DFT results

1. MoMnIrSi in F-43m: SevenNet-l3i5 (machine-learned potential) (remark: without LO-TO splitting) highest Γ-point phonon frequency 292 1/cm
2. K2N2Cl in C2/m: PET-MAD-S 1.6 (machine-learned potential) (remark: without LO-TO splitting) highest Γ-point phonon frequency 1949 1/cm
3. PtNi2Cu3 in P-6m2: SevenNet-0 (machine-learned potential) (remark: without LO-TO splitting) highest Γ-point phonon frequency 271 1/cm
4. Ta5W4Cu in P4/mmm: DFT (PBEsol) (remark: without LO-TO splitting) highest Γ-point phonon frequency 197 1/cm
5. Zr3TaSi2 in Fmm2: DFT (PBEsol) (remark: without LO-TO splitting) highest Γ-point phonon frequency 370 1/cm
6. BaAg3Sn in I4mm: PET-MAD-S 1.6 (machine-learned potential) (remark: without LO-TO splitting) highest Γ-point phonon frequency 162 1/cm
7. CaMgS2 in Cmcm: SG4 (remark: without LO-TO splitting) highest Γ-point phonon frequency 376 1/cm
8. Ba2Pt in R-3m: SevenNet-l3i5 (machine-learned potential) (remark: without LO-TO splitting) highest Γ-point phonon frequency 93 1/cm
9. Ni7Si3 in C2/m: PET-OMat-S (machine-learned potential) (remark: without LO-TO splitting) highest Γ-point phonon frequency 382 1/cm
10. Ta8Rh in I4/mmm: DFT (PBEsol) (remark: without LO-TO splitting) highest Γ-point phonon frequency 173 1/cm
11. HfZrN2 in P6_3/mmc: PET-OMat-S (machine-learned potential) (remark: without LO-TO splitting) highest Γ-point phonon frequency 555 1/cm
12. Pd2AuTe6 in P-31m: PET-OMAD-S (machine-learned potential) (remark: without LO-TO splitting) highest Γ-point phonon frequency 176 1/cm
13. MoPd2Si3 in Pmc21: PET-OMAD-S (machine-learned potential) (remark: without LO-TO splitting) highest Γ-point phonon frequency 412 1/cm
14. BaPdSiGe2 in I4mm: MACE-MPA-0 (machine-learned potential) (remark: without LO-TO splitting) highest Γ-point phonon frequency 256 1/cm
15. Y2ZnSn in P2_1/m: DFT (PBEsol) (remark: without LO-TO splitting) highest Γ-point phonon frequency 187 1/cm
16. TiNi4Al5 in P4/mmm: MEAM (force field) (remark: doubtful: it relaxed to a cell whose proportions differ from the given one's by over 8%; without LO-TO splitting) highest Γ-point phonon frequency 432 1/cm